[PBEsol on r2SCAN geometries] clean Si(100)-p(2×2) asymmetric-dimer surface after addition of 10.2 Cl/nm², one impact of a neutral 35 eV Ar atom, impinging along the normal, aimed 0.1 Å from the highest Si, with the line 1.85 Å from an Cl atom 1.0 Å over the top and 0.10 Å from an Si atom in the top level, surface at 0 K, at maximum projectile force (remark: not checked against measurements; one trajectory, not a mean): PE vs. resting slab + distant projectile = 19.58 eV
[RPBE on r2SCAN geometries] clean Si0.5Ge0.5(100) p(2x2) slab with tilted dimers, one impact of a neutral 50 eV Ar atom, incidence along the surface normal, lateral distance 0.80 Å to an Ge at the top and 1.81 Å to an Ge 1.5 Å below the top, slab temperature 0 K, at peak projectile force (remark: not checked against measurements; one trajectory, not a mean): PE vs. resting slab + distant projectile = 22.14 eV